First-principles data

borophosphosilicate glass with three B and two P to 14 Si (modelled as Si28B6P4O75), reaction P=O + HCl → P(Cl)-OH of one molecule with one P=O bond, at one 1.45 Å bond picked as typical, with the attacked P bonded to O at 1.45, O at 1.57, O at 1.57 and O at 1.58 Å, and the double bond's O to 1 P, with the molecule beside it, before it reacts; r²SCAN+rVV10 (remark: the glass is a bond-switching model); interatomic separation of the attacked P and the double bond's O: 1.47 Å; internuclear distance r between the attacked phosphorus and the chlorine of the attacking molecule: 3.59 Å; Cl–H distance (Cl from the molecule, H the transferred atom): 1.33 Å; interatomic separation of the double bond's O and the transferred H: 1.73 Å